Calculated properties

OH-terminated α-quartz SiO2(0001) with 9.7 OH nm⁻² as geminal silanols, C atom (bonded to H, O and 2 C) of intact adsorbed AlMe2(OiPr), areal coverage of 0.70 per square nanometer; HSE06 ΔSCF on r2SCAN+rVV10 geometries (remark: not checked against measurements); C 1s BE shift from gas-phase DMAI (reference atom: C bonded to H, O and 2 C) -0.32 eV